Simulation summary

C7H13ClN2O [P-1] / r2SCAN+rVV10 / electron occupation of the 2p subshell per carbon atom: 2.9 / occupied C 2p band centre relative to the VBM: -5.32 eV / electron occupation of the 1s subshell per hydrogen atom: 0.6 / occupied H 1s band centre relative to the VBM: -5.74 eV / electron occupation of the 2p subshell per oxygen atom: 4.5 / occupied O 2p band centre relative to the VBM: -4.57 eV